{"compound": "Sr3(BO3)2", "space_group": "R-3c", "system": "interstitial H", "method": "derived from HSE06, and from the study of a defect (r2SCAN, against HSE06's band edges)", "formation energy of H⁺ at hydrogen's donor level [eV]": 2.26}